DFT results

compound	symmetry	case	theory	result
MoTa₂CB₂	Pm, monoclinic	-	r2SCAN	calculated band-gap energy 0.00 eV
AgCuPtSb	F-43m, cubic	-	HSE06	lowest zone-center optical phonon frequency (negative if imaginary) 81.01 cm-1
Al₅Ag₃	Pmm2, orthorhombic	-	PET-MAD-S 1.6 (machine-learned potential)	Hill-averaged shear modulus G_H 32.50 GPa; aggregate Young's modulus Y (VRH) 87.53 GPa; Poisson's ratio (Voigt–Reuss–Hill average) 0.347; aggregate compressional wave velocity V_P 4.871 km/s; shear sound speed (polycrystalline) 2.359 km/s; Θ_D (elastic) 311.3 K
Cd₃BeTe₄	Amm2, orthorhombic	-	r2SCAN	volume per atom 31.8 A^3/atom
AgLi₃Br₃I	Cm, monoclinic	-	r2SCAN+SOC	enthalpy of formation -1.43 eV per atom
Al₂BaSe₂Te₂	Cccm, orthorhombic	+2% [100] uniaxial strain, lateral dimensions fixed	r2SCAN	lowest zone-center optical phonon frequency (negative if imaginary) 28.37 cm-1; average high-frequency dielectric constant 5.236; static refractive index n(0) averaged over directions 2.288
Al₂CuIr	P4/mmm, tetragonal	-	HSE06	N(E) within ~0.2 eV of E_F 0.182 states/eV per atom; Fermi-surface average of v_F 9.478 10⁵ m/s
AuCa₂N	R-3m, rhombohedral	in the Ba₂AuN lattice	CAM-B3LYP	calculated band-gap energy 3.30 eV